Simulation summary

According to hybrid DFT (HSE06), a (100)-oriented surface of lanthanum copper phosphide (LaCu2P2) (P4/nmm) (8.4 Å film) has a work function of 4.01 eV.

According to DFT (PBEsol), a (101)-oriented surface of iridium silicide (Ir3Si) (I4/mcm) (8.7 Å film) has a work function of 5.20 eV.

According to DFT (r2SCAN), a (010)-oriented surface of Mn-Fe compound MnFe4 (Fmmm) (3.9 Å film) (remark: doubtful) has a work function of 4.84 eV.

According to HSE12s+SOC, a sheet of ScTeSe4 (C2/m) (2 layers) (remark: doubtful) has a work function of 6.15 eV.